Formula	Symmetry	Theory	Result
BaCo2Ga2	I4/mmm	r²SCAN	crystal density 6.31 g/cm3; cohesive energy 3.54 eV/atom; DOS(E_F) 0.143 per eV per atom
Rb2TiBr6	Fm-3m	GGA-PBE	crystal density 3.68 g/cm3; ΔE vs. competing phases -22 meV/atom; cohesive energy 3.18 eV/atom
BaMg2TeO6	P-31c	r²SCAN	crystal density 4.57 g/cm3; ΔE vs. competing phases 21 meV/atom; cohesive energy 4.84 eV/atom
Fe2Ge2O7	C2/m	r²SCAN	crystal density 4.82 g/cm3; ΔE vs. competing phases 76 meV/atom; cohesive energy 5.04 eV/atom